Computed values

Formula	Symmetry	Case	Functional	Remark	Surface energy per unit area [J/m²]
Ag7Cu	Cmmm	(100) surface, 19.4 Å film	LDA	doubtful: it includes the strain energy of another functional's geometry	1.38
RbNbS3	Cmc21	(010) surface, 6.1 Å film	optB88-vdW	doubtful: it includes the strain energy of another functional's geometry	0.31
TiPdSi (110)	Pnma	4.8 Å slab	r2SCAN+D3(BJ)	doubtful: it includes the strain energy of another functional's geometry	2.47
Ta2CN (11-20)	P3m1	9.7 Å slab	PBEsol	-	1.81